EAM (force field) run on PdAu4Ag3 (space group I4/mmm), -1.2% biaxial strain in the (001) plane finished: strain energy = 1.793 meV/atom, mean biaxial stress (tension positive) = -1.501 GPa
PET-OMAD-S (machine-learned potential) run on CaIrO3-type MgSiO₃, -3% biaxial strain in the (001) plane finished: strain energy = 24.80 meV/atom, mean biaxial stress (tension positive) = -17.19 GPa